r2SCAN on HSE06 geometries predicts that Ru_Si in 4H-silicon carbide (4H polytype, charge -1, spin 1/2, on the hexagonal site of Si, about Cs symmetry, nucleus: Si with 4 C at 1.86 to 1.90 Å, 3.09 Å from the atom with the most spin) (remark: the isotropic part lacks core polarization) has a ²⁹Si Fermi contact term of -22.1 MHz and an anisotropic HF interaction constant b for ²⁹Si (defined by A∥ = a + 2b) of -1.48 MHz.

hybrid DFT (HSE06) predicts that the S_Si-Ni_i complex in diamond cubic silicon (Fd-3m) (charge +1, spin 1/2, about C1 symmetry, nucleus: Si with 1 Ni at 2.28 Å and 3 Si at 2.31 to 2.34 Å, 2.28 Å from the atom with the most spin) (remark: the isotropic part lacks core polarization) has a ²⁹Si Fermi contact term of -37.5 MHz and an anisotropic HF interaction constant b for ²⁹Si (defined by A∥ = a + 2b) of -21.7 MHz.